Computed values

Q: What does r2SCAN+U give for K2FeP2O7 [P-421m]?
A: The field gradient Vzz (P) is 6.34 ×10²¹ V/m² and the field gradient's asymmetry (P) is 0.44.